- Ta2W3Si10(100) in C2/m, monoclinic, slab thickness = 12.5 Å: DFT (r2SCAN) density of states within about 0.2 eV of the Fermi level 0.354 states/eV per atom
- CaRuCoSi2(100) in I-4m2, tetragonal, slab thickness = 12.0 Å: DFT (r2SCAN) density of states within about 0.2 eV of the Fermi level 0.549 states/eV per atom